{"formula": "YSc₂N₃(1 0 0)", "sg": "P2₁/m", "case": "film thickness 16.9 Å", "xc": "DFT (LDA)", "valence band maximum below the vacuum level [eV]": 3.4}
{"formula": "BaSrSbI(112̄0)", "sg": "R3m", "case": "film thickness 4.9 Å", "xc": "hybrid DFT (HSE06)", "surface energy per unit area [J m-2]": 0.4}
{"formula": "Ti6V6Mn2Cu", "sg": "Fmmm", "xc": "r²SCAN+rVV10", "density of states N(E) averaged over approximately EF ± 0.4 eV [states/eV per atom]": 1.157}
{"formula": "TiPdNi₂Ge₂", "sg": "P4mm", "case": "germanium-site zinc (next to 4 Ni, 4 Pd and 1 Ti), 1/8 substitution", "xc": "hybrid DFT (HSE06)", "density of states N(E) averaged over approximately EF ± 0.4 eV [states/eV per atom]": 0.386, "spin polarization P close to the Fermi level [%]": -1.01, "total spin magnetic moment of the cell [μ_B]": 6.947, "highest spin magnetic moment among all atomic sites [μ_B]": 0.667}
{"formula": "HfCoNiGa(1 1 0)", "sg": "F4̄3m", "case": "film thickness 6.3 Å", "xc": "DFT (r2SCAN)", "mean nearest-neighbour distance [Å]": 2.534, "height difference between the highest and lowest nuclei in the film [Å]": 4.356, "shortest interatomic contact [Å]": 2.480}
{"formula": "Cu2ZnSiS3Te", "sg": "Cm", "xc": "DFT (r2SCAN)", "me* [mₑ]": 0.23}
{"formula": "PH₄Br", "sg": "P4/nmm", "case": "two-dimensional (2D) nanosheet, 1L nanosheet", "xc": "rVV10", "valence band maximum below the vacuum level [eV]": 6.4}
{"formula": "Ge7Si5C2", "sg": "R3m", "case": "neutral Ge vacancy (site 7 of 7), 42-atom cell", "xc": "DFT (LDA)", "density of states N(E) averaged over approximately EF ± 0.4 eV [states/eV per atom]": 0.180}
{"formula": "W₃CrCN₃", "sg": "P3m1", "case": "neutral interstitial nitrogen, supercell of 32 atoms", "xc": "hybrid DFT (HSE06)", "density of states N(E) averaged over approximately EF ± 0.4 eV [states/eV per atom]": 0.325}
{"formula": "CrPO₅", "sg": "Cc", "xc": "DFT-PBEsol", "computed widest band gap in the vicinity of the Fermi level [eV]": 0.710, "computed electronic gap between occupied and empty levels [eV]": 0.710}
{"formula": "NaZnP", "sg": "P6₃/mmc", "case": "neutral krypton interstitial defect, vs. pure elements, 24 atoms/cell", "xc": "rev-vdW-DF2", "remark": "doubtful: it includes the strain energy of another functional's geometry", "formation energy [eV]": 2.7}
{"formula": "CsRbTe3", "sg": "Cc", "case": "neutral Te vacancy (site 3 of 3), 30-atom cell", "xc": "HISS", "computed widest band gap in the vicinity of the Fermi level [eV]": 1.224, "computed electronic gap between occupied and empty levels [eV]": 1.224}
{"formula": "Ba₃Au₄", "sg": "R3̄", "case": "neutral gold-site vacancy (site 3 of 3), in the gold-rich limit, using a cell of 28 atoms", "xc": "r²SCAN+D3(BJ)-ATM+SOC", "remark": "doubtful: it includes the strain energy of another functional's geometry", "formation energy [eV]": 1.0}
{"formula": "AuSnBi(112̄0)", "sg": "P3m1", "case": "film thickness 10.5 Å", "xc": "DFT-PBEsol", "workfunction [eV]": 4.2}
{"formula": "CsRbAg2HfSe4", "sg": "P2", "xc": "DFT (r2SCAN)", "a-axis lattice constant [Å]": 6.309, "length of lattice vector b [Å]": 6.283, "c [Å]": 7.720}
{"formula": "Po₄S₅O₃", "sg": "P4̄3m", "xc": "DFT (LDA)", "remark": "doubtful: it includes the strain energy of another functional's geometry", "mixing energy relative to PoO₂ and PoS₂ in the Fm3̄m structure [meV/atom]": 306.3}
{"formula": "Pb₃Sn₂S₄Se(1 1 0)", "sg": "I4mm", "case": "film thickness 11.7 Å", "xc": "BEEF-vdW", "remark": "doubtful: it includes the strain energy of another functional's geometry", "surface energy per unit area [J m-2]": 0.2}
{"formula": "RbLiRhF₆", "sg": "P312", "xc": "r²SCAN+rVV10", "E_form [eV atom⁻¹]": -2.4}
{"formula": "K₄HClBr₂", "sg": "P2/m", "case": "neutral copper interstitial defect, supercell of 32 atoms", "xc": "DFT-PBEsol", "total spin magnetic moment of the cell [μ_B]": 1, "highest spin magnetic moment among all atomic sites [μ_B]": 0.100}
{"formula": "Ca4CdHg3Ge4", "sg": "I-42m", "xc": "SG4", "E_form [eV atom⁻¹]": -0.5}
{"formula": "Y₂NiZn(1 1 0)", "sg": "P4/mmm", "case": "film thickness 7.2 Å", "xc": "HISS", "remark": "doubtful: it includes the strain energy of another functional's geometry", "surface energy per unit area [J m-2]": 1.2}
{"formula": "fluorite PaO₂(1 1 1)", "case": "film thickness 12.5 Å", "xc": "hybrid DFT (HSE06)", "computed bandgap [eV]": 0.0}
{"formula": "TiAuAl", "sg": "P6̄m2", "xc": "PET-OMat-S (machine-learned potential)", "lowest zone-center optical phonon frequency (negative if imaginary) [cm^-1]": 95.17}
{"formula": "ordered Sr₀.₇₅Ca₀.₂₅S(1 1 0)", "sg": "P4/mmm", "case": "film thickness 5.9 Å", "xc": "DFT (r2SCAN)", "EA [eV]": 1.6}
{"formula": "CuCdAlS₃", "sg": "Cm", "case": "neutral cadmium-site vacancy, vs. pure elements, 36 atoms/cell", "xc": "SevenNet-l3i5 (machine-learned potential)", "formation energy [eV]": 1.7}
{"formula": "YSc₂InN₄", "sg": "P2/m", "case": "neutral nitrogen-site vacancy (next to 2 In, 3 Sc and 1 Y), supercell of 32 atoms", "xc": "HSEsol", "remark": "doubtful", "total spin magnetic moment of the cell [μ_B]": 0.000, "highest spin magnetic moment among all atomic sites [μ_B]": 0.000}
{"formula": "FeB-type ZrGe(0 0 1)", "case": "film thickness 8.1 Å", "xc": "r²SCAN+SOC", "remark": "doubtful: it includes the strain energy of another functional's geometry", "surface energy per unit area [J m-2]": 1.4}
{"formula": "Zr₃V₂C₅", "sg": "C2/m", "case": "neutral zirconium-site vacancy (site 2 of 2), supercell of 30 atoms", "xc": "r²SCAN+D3(BJ)-ATM", "density of states N(E) averaged over approximately EF ± 0.4 eV [states/eV per atom]": 0.273}
{"formula": "GaAl2B2P5", "sg": "Imm2", "xc": "DFT-PBEsol", "remark": "doubtful", "me* [mₑ]": 0.36}
{"formula": "Sr4Ir2Cd3In", "sg": "Cm", "xc": "DFT-PBEsol", "computed bandgap [eV]": 0.0}
{"formula": "Ga3BN2As2", "sg": "Cm", "case": "neutral Ga vacancy (site 2 of 3), 32-atom cell", "xc": "OFR2", "density of states N(E) averaged over approximately EF ± 0.4 eV [states/eV per atom]": 0.193}
{"formula": "InGa₇Se₅S₃", "sg": "P3m1", "xc": "HSE06+D3(BJ)", "computed widest band gap in the vicinity of the Fermi level [eV]": 1.893, "computed electronic gap between occupied and empty levels [eV]": 1.893}